{"formula": "clean (111) facet of Cu", "case": "reaction [C6H6N]* + NiCp2 → C5H5* + [C6H6N]Ni(C5H5) (NiCp2 = bis(cyclopentadienyl)nickel) at a full inhibitor layer of aniline (bound by aniline → C6H6N* + ½ H2; 5.4 per nm²), 1.48 nm² cell, gas at 10 Pa", "xc": "transition-state theory on optB88-vdW//r²SCAN+rVV10", "remark": "not checked against measurements; a surface atom is drawn up, over an unknown barrier; from a constrained structure, not a true saddle; with estimated vibrations", "log10 of the rate constant of the reaction from the adsorbed state in s⁻¹ (250 °C)": -12.5}
{"formula": "amorphous HfO2 film surface with an areal OH density of 6.7/nm²", "case": "reaction O-[C3H9Si]* + ZrCp(NMe2)3 → O-Zr(C5H5)(NMe2)2* + [C3H9Si]NMe2 (ZrCp(NMe2)3 = (cyclopentadienyl)tris(dimethylamido)zirconium) at a full inhibitor layer of (dimethylamino)trimethylsilane (bound by SiMe3(NMe2) + H* → SiC3H9* + C2H7N; 2.5 per nm²), 1.19 nm² cell, gas at 10 Pa", "xc": "transition-state theory on HSE06-D3(BJ)//r²SCAN+rVV10", "remark": "not checked against measurements; a higher saddle may lie on the way; from a constrained structure, not a true saddle; one patch of a glass that a learned potential made; with estimated vibrations", "log10 of the rate constant of the reaction from the adsorbed state in s⁻¹ (250 °C)": -19.5}
{"formula": "alpha-cristobalite SiO2(101) with 4.9 surface OCH3 sites/nm²", "case": "reaction MoOCl4 → MoOCl4* (with its Mo=O added across a bond of the surface's Si, which opens), 1.63 nm² cell, gas at 10 Pa", "xc": "transition-state theory on optB88-vdW//r²SCAN+rVV10", "remark": "r2SCAN+rVV10 missed its lab check on sticking probabilities; with estimated vibrations", "log10 of the rate constant of the reaction from the adsorbed state in s⁻¹ (250 °C)": -16.1}
{"formula": "clean (110) facet of W", "case": "reaction SiH3(NiPr2) → SiH3* + NiPr2* (SiH3(NiPr2) = (diisopropylamino)silane) at a full inhibitor layer of butanethiol (bound by BuSH → C4H9S* + ½ H2; 6.1 per nm²), 1.48 nm² cell, gas at 10 Pa", "xc": "transition-state theory on optB88-vdW//r²SCAN+rVV10", "remark": "not checked against measurements; from a constrained structure, not a true saddle; the inhibitors move aside, over an unknown barrier; with estimated vibrations", "log10 of the rate constant of the reaction from the adsorbed state in s⁻¹ (250 °C)": -59.6}
{"formula": "disordered RuO2 layer on Ru(0001), with 3.8 OH per nm² (a model of ruthenium's native oxide)", "case": "reaction Ru(EtCp)2 → C14H17Ru* + H* (by C-H scission; Ru(EtCp)2 = bis(ethylcyclopentadienyl)ruthenium) at a full inhibitor layer of butylphosphonic acid (bound by BuPO3H2 + OH* → PC4H10O3* + H2O; 3.8 per nm²), less one molecule per cell,, 1.57 nm² cell, gas at 10 Pa", "xc": "transition-state theory on optB88-vdW//r²SCAN+rVV10", "remark": "not checked against measurements; a higher saddle may lie on the way; an unconfirmed saddle; its electronic state is in doubt; one patch of a glass that a learned potential made; the reference layer relaxed to a lower form; with estimated vibrations", "log10 of the rate constant of the reaction from the adsorbed state in s⁻¹ (250 °C)": -7.9}
{"formula": "clean (0001) facet of Ru", "case": "reaction [C5H14NSi]* + HfCp2Me2 → Me* + [C5H14NSi]Hf(C5H5)2Me* (HfCp2Me2 = bis(cyclopentadienyl)dimethylhafnium) at a full inhibitor layer of (dimethylamino)trimethylsilane (bound by SiMe3(NMe2) → SiC5H14N* + ½ H2; 1.9 per nm²), 1.57 nm² cell, gas at 10 Pa", "xc": "transition-state theory on rev-vdW-DF2//r²SCAN+rVV10", "remark": "not checked against measurements; from a constrained structure, not a true saddle; with estimated vibrations", "log10 of the rate constant of the reaction from the adsorbed state in s⁻¹ (250 °C)": 0.7}
{"formula": "bare TiN(100)", "case": "reaction Ru(tmm)(CO)3 → Ru(tmm)(CO)2* + CO* (Ru(tmm)(CO)3 = tricarbonyl(trimethylenemethane)ruthenium) at a full inhibitor layer of 1,2-ethanedithiol (bound by ethanedithiol → C2H5S2* + ½ H2; 3.4 per nm²), 1.78 nm² cell, gas at 10 Pa", "xc": "transition-state theory on rev-vdW-DF2//r²SCAN+rVV10", "remark": "not checked against measurements; an unconfirmed saddle; its electronic state is in doubt; the reference layer relaxed to a lower form; with estimated vibrations", "log10 of the rate constant of the reaction from the adsorbed state in s⁻¹ (250 °C)": -4.5}
{"formula": "clean amorphous Al2O3", "case": "reaction HfCl4 → HfCl3* + Cl* at a full inhibitor layer of aniline (bound by aniline → C6H6N* + H*; 2.7 per nm²), 1.11 nm² cell, gas at 10 Pa", "xc": "transition-state theory on rev-vdW-DF2//r²SCAN+rVV10", "remark": "not checked against measurements; one patch of a glass that a learned potential made; with estimated vibrations", "log10 of the rate constant of the reaction from the adsorbed state in s⁻¹ (250 °C)": -5.9}
{"formula": "bare NiSi(010), in the setting Pnma, whose b is the shortest axis", "case": "reaction [C6H5N]H* + Ru(EtCp)2 → [C6H5N]Ru(EtCp)* + EtCpH (Ru(EtCp)2 = bis(ethylcyclopentadienyl)ruthenium) at a full inhibitor layer of aniline (bound by aniline → C6H6N* + H*; 2.7 per nm²), less one molecule per cell,, 1.13 nm² cell, gas at 10 Pa", "xc": "transition-state theory on optB88-vdW//r²SCAN+rVV10", "remark": "not checked against measurements; crowded by its periodic images; from a constrained structure, not a true saddle; the slab has a lower form; with estimated vibrations", "log10 of the rate constant of the reaction from the adsorbed state in s⁻¹ (250 °C)": -25.0}
{"formula": "Mo(110) surface covered by half a monolayer of oxygen on triply coordinated sites in a (2×1) pattern", "case": "reaction MoO2Cl2 → MoO2Cl* + Cl* at a full inhibitor layer of butanethiol (bound by BuSH → C4H9S* + ½ H2; 5.0 per nm²), less one molecule per cell,, 1.82 nm² cell, gas at 10 Pa", "xc": "transition-state theory on optB88-vdW//r²SCAN+rVV10", "remark": "not checked against measurements; from a constrained structure, not a true saddle; the reference layer relaxed to a lower form; the top may be a constrained point on the way into the layer; with estimated vibrations", "log10 of the rate constant of the reaction from the adsorbed state in s⁻¹ (400 °C)": 7.5}
{"formula": "wurtzite-type CoO(0001) surface with a bridging OH coverage of 5.7 nm⁻² (model of the native oxide of Co)", "case": "reaction [C6H6N]* + Ru(tmm)(CO)3 → [C6H6N]Ru(tmm)(CO)2* + CO (Ru(tmm)(CO)3 = tricarbonyl(trimethylenemethane)ruthenium) at a full inhibitor layer of aniline (bound by aniline + OH* → C6H6N* + H2O; 3.6 per nm²), less one molecule per cell,, 1.40 nm² cell, gas at 10 Pa", "xc": "transition-state theory on rev-vdW-DF2//r²SCAN+rVV10", "remark": "not checked against measurements; a higher saddle may lie on the way; from a constrained structure, not a true saddle; the constraint may raise the top; this method nearly closes the oxide's gap; with estimated vibrations", "log10 of the rate constant of the reaction from the adsorbed state in s⁻¹ (250 °C)": -23.8}
{"formula": "Si0.5Ge0.5(100), with OH on each dimer's Si and H on its Ge, on alternate sides of the row", "case": "reaction Ge-H* + MoO2Cl2 → Ge-(MoO2Cl2·H)*, 1.22 nm² cell, gas at 10 Pa", "xc": "transition-state theory on optB88-vdW//r²SCAN+rVV10", "remark": "r2SCAN+rVV10 missed its lab check on sticking probabilities; a lower, reacted state exists; one random arrangement of the alloy; with estimated vibrations", "log10 of the rate constant of the reaction from the adsorbed state in s⁻¹ (250 °C)": 7.6}
{"formula": "amorphous Si3N4 with 4.3 NH2 and 4.3 NH per nm², carrying the product of N-H* + MoCp2H2 → N-MoH2(C5H5)* + CpH", "case": "reaction MoH2(C5H5)* + H2 → MoH3* + CpH, 1.16 nm² cell, gas at 10 Pa", "xc": "transition-state theory on optB88-vdW//r²SCAN+rVV10", "remark": "not checked against measurements; a lower path may exist; includes a rearrangement of the surface; its edge-sharing tetrahedra may be unusually reactive; one patch of a glass that a learned potential made; the slab has a lower form; with estimated vibrations", "log10 of the rate constant of the reaction from the adsorbed state in s⁻¹ (250 °C)": 7.8}
{"formula": "amorphous MoO3 with 4.1 OH per nm² (a model of molybdenum's native oxide), carrying the product of O-H* + MoO2(acac)2 → O-MoO2(acac)* + Hacac", "case": "reaction MoO2(acac)* + H2 → MoHO(OH)(acac)*, 1.46 nm² cell, gas at 10 Pa", "xc": "transition-state theory on ωB97M-V//r²SCAN+rVV10", "remark": "not checked against measurements; a structure isn't fully relaxed; one patch of a glass that a learned potential made; the precursor's own reaction is doubtful; with estimated vibrations", "log10 of the rate constant of the reaction from the adsorbed state in s⁻¹ (250 °C)": -7.6}